{"compound": "ZnICl", "space_group": "I212121", "method": "r2SCAN meta-GGA", "electronic part of the relative permittivity at the r²SCAN level": 3.32}